Compound, Space group, System, Theory, Remark, Isotropic ¹⁷⁷Hf hyperfine coupling a [MHz], Axial ¹⁷⁷Hf hyperfine coupling b (A∥ = a + 2b) [MHz]
o-HfO2, Pca21, "substitutional aluminum impurity at the hafnium site paired with a substitutional fluorine impurity at the oxygen site, charge -1, spin 1/2, on the O site with 3 Hf at a mean 2.10 Å, about C1 symmetry, nucleus: Hf with 7 O at 2.05 to 2.28 Å, 3.24 Å from the atom with the most spin", PBEsol on HSE06 geometries, "hardly checked against measurements for such a metal; this charge is never the stable one; the electron may be partly the host's own; the orbital term is left out, and may be large; the isotropic part lacks core polarization", 6.27, 7.83